Task: estimate the PBEsol result for a (110) film of FePd2Zn (about 8 Å thick).
Answer: density of states within about 0.2 eV of the Fermi level 0.656 states/eV per atom, spin polarisation near the Fermi level -58.17 % and largest spin moment on one atom 3.165 μB

Q: What does HSE06 give for MgPt2Al in I4/mmm?
A: The density of states within about 0.2 eV of the Fermi level is 0.186 states/eV per atom and the mean Fermi velocity is 12.49 10⁵ m/s.

Q: What does AM05 give for HfRhNiZn in I-4m2?
A: The density of states within about 0.2 eV of the Fermi level is 0.349 states/eV per atom and the mean Fermi velocity is 5.671 10⁵ m/s.

Task: estimate the PBEsol+SOC result for the (11-20) surface of β-USi2 in P6/mmm (10.0 Å film) (remark: doubtful).
Answer: density of states within about 0.2 eV of the Fermi level 2.035 states/eV per atom

Task: estimate the PBEsol result for the (100) surface of BaAg2GaGe in P4/nmm (6.8 Å film) (remark: doubtful).
Answer: density of states within about 0.2 eV of the Fermi level 0.652 states/eV per atom

Q: What does LDA give for CaIrGaAl in R3m?
A: The density of states within about 0.2 eV of the Fermi level is 0.392 states/eV per atom and the mean Fermi velocity is 5.435 10⁵ m/s.

Task: estimate the HSE06 result for the (001) surface of V2MoGe6 in C222 (6.6 Å film).
Answer: density of states within about 0.2 eV of the Fermi level 0.400 states/eV per atom, spin polarisation near the Fermi level -4.54 % and largest spin moment on one atom 2.036 μB

Q: What does HISS give for the (10-10) surface of Y3Rh2Au3 in P-62m (18.5 Å film)?
A: The density of states within about 0.2 eV of the Fermi level is 0.368 states/eV per atom.